Calculated properties

When GaCdSbTe [R3m] (temperature: 300) is calculated with r2SCAN+rVV10, the lattice contribution to the c-axis thermal conductivity at 300 K from Boltzmann transport theory at the r2SCAN level is 6.08 W m⁻¹ K⁻¹.
When AgCd2InSe4 [Cm] is calculated with r2SCAN+rVV10, the hardening of the highest Raman-active phonon for 1% linear compression is 7.31 cm-1.
We ran DFT (r2SCAN) on Pd$_{13}$Fe$_{3}$ [Amm2] and found that its ρ is 11.06 g/cm³, its energy above the convex hull of competing phases is 17 meV atom⁻¹, its cohesion energy is 4.33 eV per atom and its electronic DOS g(E$_{F}$) is 0.61 per eV per atom.
We ran Ziman's formula (on r2SCAN's electron-phonon coupling, with PBEsol's spin-orbit correction) on AlAu$_{2}$Y [P6$_{3}$/mmc] and found that its (1/ρ)(dρ/dT) of the phonon-limited resistivity at 300 K in r2SCAN with any SOC correction is 0.352 % per K.
When CdRb$_{4}$Cl$_{6}$ [R$\bar{3}$c] is calculated with hybrid DFT (HSE06), the calculated lowest direct bandgap is 5.47 eV.
We ran DFT (r2SCAN) on Cu2GaAlTe4 [I-4] (temperature: 300) and found that its κ$_{L}$ along the highest-κ direction at 300 K (r2SCAN, BTE) is 11.15 W m⁻¹ K⁻¹, its isotope-pure κ$_{ph}$ at T = 300 K, averaged over directions (BTE, r2SCAN) is 11.33 W m⁻¹ K⁻¹, its four-phonon scattering fraction for heat-carrying modes at 300 K from the Boltzmann transport equation with r2SCAN is 15.5 %, its phonon MFP at 50% of cumulative κ$_{L}$ at 300 K from the Boltzmann transport equation with r2SCAN is 221.7 nm, its lattice contribution to the thermal conductivity along a at 300 K (Boltzmann transport, r2SCAN functional) is 11.15 W m⁻¹ K⁻¹ and its lattice thermal conductivity along the b axis at 300 K (BTE, r2SCAN) is 11.15 W m⁻¹ K⁻¹.
When InNaSe$_{2}$ [R$\bar{3}$m] is calculated with r2SCAN+rVV10, the ρ is 5.20 g/cm³, the energy above the convex hull of competing phases is -62 meV atom⁻¹ and the cohesion energy is 3.30 eV per atom.
We ran strained cells' levels (r2SCAN, without spin-orbit coupling) on ZnCuAgSiTe$_{4}$ [I$\bar{4}$] and found that its hole deformation potential is 2.6 eV.
We ran DFT (r2SCAN) on Ba4TiSn3Si12O36 [P312] and found that its phonon MFP at 50% of cumulative κ$_{L}$ at 300 K from the Boltzmann transport equation with r2SCAN is 20.3 nm and its four-phonon scattering fraction for heat-carrying modes at 300 K from the Boltzmann transport equation with r2SCAN is 9.1 %.
When LiAlTe2 [I-42d] is calculated with hybrid DFT (HSE06), the largest principal value of the lattice thermal conductivity tensor at 300 K (HSE06, phonon BTE) is 8.84 W m⁻¹ K⁻¹.
We ran r2SCAN, harmonic on Sc4O5 [I4/m] and found that its phonon cutoff frequency from r2SCAN is 491 cm-1, its ω$_{min}$ at cell-doubling q-points (r2SCAN, negative if imaginary) is 131 cm-1, its r2SCAN ratio of the top to the bottom of the first phonon gap (1 if gapless) is 1.08 and its volumetric heat capacity at 298 K in the harmonic approximation (r2SCAN) is 2.813 MJ/(m³·K).
When Ni$_{9}$O$_{10}$ [P$\bar{1}$] is calculated with r2SCAN with the gap of HSE06, with independent particles, the film k at 365 nm is 0.64 and the n (film, λ = 365 nm) is 3.02.
We ran DFT (PBEsol) on HgBi2 [P-3m1] and found that its V/N is 30.8 A^3/atom.
When ordered Sr$_{0.5}$Ca$_{0.5}$TiO$_{3}$ [Pmc2$_{1}$] is calculated with r2SCAN with the gap of HSE06, with independent particles, the film k at 532 nm is 0.00 and the n (film, λ = 532 nm) is 2.29.
We ran HSE06, on the structure from r2SCAN+U+rVV10 on W$_{3}$Bi$_{17}$O$_{34}$ [P1] and found that its electronic dielectric constant is 5.43.
We ran r2SCAN+U, with HSE06's ε∞ on V$_{2}$SrO$_{5}$ [Pmmn] and found that its static dielectric constant is 8.7.
When TaBiO$_{4}$ [Pnna] is calculated with HSE06, on the structure from r2SCANh, the high-frequency dielectric constant (HSE06) is 4.98.
We ran r2SCAN+U on Cr$_{2}$Fe$_{5}$Li$_{5}$O$_{12}$ [C2] and found that its enthalpy of formation is -1.99 eV per atom.
When FeSc$_{2}$C$_{2}$ [C2/m] is calculated with DFT (r2SCAN), the shear modulus of elasticity is 73 GPa and the Young's modulus is 182 GPa.
When ordered Hg$_{0.5}$Zn$_{0.5}$S [R3m] is calculated with r2SCAN+rVV10, the shear modulus of elasticity is 21 GPa and the Young's modulus is 57 GPa.
When Ti3Ni4P4 [Pm] is calculated with DFT (r2SCAN), the calculated bandgap is 0.00 eV.
When the MgSc$_{2}$Ge$_{2}$ (110) surface [P4/mbm] is calculated with DFT (r2SCAN), the E$_{surf}$ is 1.45 J/m^2.
We ran DFT (r2SCAN) on BiIn$_{2}$Pu [P4/mmm] and found that its site magnetic moment (max.) is 5.37 μ_B, its μ_0M_s is 0.00 T, its magnitude of the spin polarization at the Fermi level is 0.00 % and its FM stabilisation energy against the most favourable competing order is -96 meV per magnetic atom.
We ran r2SCAN+U+rVV10 on Ca$_{2}$CuP$_{2}$O$_{8}$ [C2/m] and found that its ρ is 3.37 g/cm³ and its energy above the convex hull of competing phases is 13 meV atom⁻¹.